DFT results

[r2SCAN+rVV10] clean Mo(110), Al atom (bonded to 4 Mo of the surface) of the adsorbed product of the step AlMe* → Al* + Me* (earlier: AlMe3 monomer dissociates at its bond to Me, then the fragment gives Me to the face), coverage 0.89 per nm² (remark: the product may have lower forms): shortest bond length Al-Mo (to the surface) = 2.55 Å, longest bond length Al-Mo (to the surface) = 2.92 Å, height above the adsorbate-free surface's top heavy atom = 1.9 Å